| formula | system | theory | remark | isotropic ⁷⁵As hyperfine coupling a [MHz] | axial ⁷⁵As hyperfine coupling b (A∥ = a + 2b) [MHz] |
|---|---|---|---|---|---|
| zinc-blende GaAs | nitrogen-on-arsenic substitution adjacent to gallium on the arsenic site, charge +1, spin 1/2, about C1 symmetry, nucleus: As with 4 Ga at 2.44 to 2.47 Å, 4.16 Å from the atom with the most spin | DD-PBE0 on HSE06 geometries | the isotropic part lacks core polarization | 13.5 | 17.7 |